DFT-r2SCAN gives Ti3As (I-4) an elastic modulus c16 of 2.1 GPa.
DFT-r2SCAN predicts that NbPd6Sn (P4/mmm) has an elastic modulus c11 of 264 GPa, an elastic modulus c12 of 148 GPa, an elastic modulus c13 of 146 GPa, an elastic modulus c33 of 249 GPa, an elastic modulus c44 of 78.9 GPa and an elastic modulus c66 of 99.1 GPa.
DFT-r2SCAN predicts that Cs2SeF6 (P-3m1) has an elastic modulus c11 of 45.7 GPa, an elastic modulus c12 of 19.5 GPa, an elastic modulus c13 of 15.7 GPa, an elastic modulus c33 of 30.8 GPa, an elastic modulus c44 of 12.2 GPa and an elastic modulus c14 of -3.5 GPa.
DFT-r2SCAN predicts that SrAl4O7 (C2/c) has an elastic modulus c46 of 5.1 GPa.
r2SCAN+rVV10 predicts that C20H24CoN14O4 (P-1) has an elastic modulus c24 of 0.3 GPa, an elastic modulus c25 of 10.0 GPa, an elastic modulus c26 of 3.1 GPa, an elastic modulus c34 of 3.7 GPa, an elastic modulus c35 of 17.0 GPa and an elastic modulus c36 of -0.3 GPa.
r2SCAN+U gives CrSn(BO3)2 (P-1) an elastic modulus c44 of 53.6 GPa, an elastic modulus c55 of 64.8 GPa, an elastic modulus c66 of 104 GPa, an elastic modulus c14 of -29.8 GPa, an elastic modulus c15 of 5.1 GPa and an elastic modulus c16 of 16.0 GPa.
DFT-r2SCAN predicts that Ca2Ag2Zn3 (C2/m) has an elastic modulus c11 of 84.4 GPa, an elastic modulus c12 of 32.9 GPa, an elastic modulus c13 of 32.4 GPa, an elastic modulus c22 of 97.5 GPa, an elastic modulus c23 of 53.1 GPa and an elastic modulus c33 of 88.1 GPa.
DFT-r2SCAN predicts that BaMg5Sn2 (Immm) has an elastic modulus c44 of 23.4 GPa, an elastic modulus c55 of 37.1 GPa and an elastic modulus c66 of 27.7 GPa.
DFT-r2SCAN gives Ca5Al4 (C2/m) an elastic modulus c46 of 2.5 GPa.
DFT-r2SCAN predicts that MgAl2O4 (R3m) has an elastic modulus c11 of 379 GPa, an elastic modulus c12 of 126 GPa, an elastic modulus c13 of 96.8 GPa, an elastic modulus c33 of 399 GPa, an elastic modulus c44 of 94.8 GPa and an elastic modulus c14 of 41.3 GPa.
r2SCAN+rVV10 gives C26H16N4O4 (P-1) an elastic modulus c24 of 2.9 GPa, an elastic modulus c25 of -0.5 GPa, an elastic modulus c26 of -3.3 GPa, an elastic modulus c34 of 2.8 GPa, an elastic modulus c35 of 0.3 GPa and an elastic modulus c36 of 4.1 GPa.
DFT-r2SCAN gives Sc8CO3N4 (R-3m) an elastic modulus c11 of 405 GPa, an elastic modulus c12 of 98.0 GPa, an elastic modulus c13 of 95.7 GPa, an elastic modulus c33 of 403 GPa, an elastic modulus c44 of 149 GPa and an elastic modulus c14 of 2.3 GPa.
r2SCAN+U predicts that Na5MnO4 (Pmn21) has an elastic modulus c44 of 22.2 GPa, an elastic modulus c55 of 34.8 GPa and an elastic modulus c66 of 36.2 GPa.
DFT-r2SCAN predicts that Ba5Al5Ge (P-6m2) has an elastic modulus c11 of 56.7 GPa, an elastic modulus c12 of 15.0 GPa, an elastic modulus c13 of 21.9 GPa, an elastic modulus c33 of 61.2 GPa and an elastic modulus c44 of 17.6 GPa.
DFT-r2SCAN predicts that FePtP (P4/nmm) has an elastic modulus c11 of 223 GPa, an elastic modulus c12 of 112 GPa, an elastic modulus c13 of 99.9 GPa, an elastic modulus c33 of 291 GPa, an elastic modulus c44 of 13.0 GPa and an elastic modulus c66 of 74.8 GPa.
DFT-r2SCAN predicts that Sr3Ca7 (C2/m) has an elastic modulus c11 of 28.5 GPa, an elastic modulus c12 of 13.0 GPa, an elastic modulus c13 of 4.6 GPa, an elastic modulus c22 of 19.6 GPa, an elastic modulus c23 of 13.6 GPa and an elastic modulus c33 of 28.5 GPa.